Formula; Symmetry; measured; Functional; Remark; Formation energy per atom [eV atom⁻¹]
ZrTiMoN3; #156; -; DFT (PBE); doubtful: it includes the strain energy of another functional's geometry; -1.22
Ta2O5; Pmmn; Ta2O5 (phase not stated): formation enthalpy = -489 kcal/mol (298 K); r2SCAN meta-GGA; -; -3.10
Co4NiSi10; #87; -; MACE-MPA-0 (machine-learned potential); -; -0.48
BaSrHf2O6; #123; -; DFT-LDA; -; -3.80
IrOS; #65; -; MS2; doubtful: it includes the strain energy of another functional's geometry; -0.37
NaLiI2O6; #7; -; DFT (PBEsol); -; -1.02
NbRh; #123; -; rSCAN; -; -0.46
tungsten triselenide; #130; -; PW91; doubtful: it includes the strain energy of another functional's geometry; -0.12
K2WAgF6; #225; -; PET-MAD-S 1.6 (machine-learned potential); -; -2.17
lanthanum lutetium oxide; #164; -; DFT (PBEsol); -; -3.50
CuMnTe2; R-3m; -; SevenNet-0 (machine-learned potential); -; -0.06
delafossite AuAlO2; #166; -; r2SCAN meta-GGA; -; -2.13
PtAgCu2; #160; -; DFT (PBEsol); -; -0.01
YFe6GaGe5; #183; -; DFT (PBE); -; -0.28
TaMoSSe3; #156; -; PBE+D3(BJ); -; -0.84
Sr2AlBiO6; #225; -; RPBE; doubtful: it includes the strain energy of another functional's geometry; -2.03